First-principles data

r²SCAN gives BiBO₃ [P2₁/c, No. 14] a r2SCAN electronic dielectric constant of 4.20.
r²SCAN predicts that AcTaO4 [Cmc21] has a r2SCAN electronic dielectric constant of 4.53.
r²SCAN gives BeIn15As15Te [Cm] a r2SCAN electronic dielectric constant of 11.97.
r²SCAN predicts that B₂TeF₆ [C2, No. 5] has a r2SCAN electronic dielectric constant of 4.39.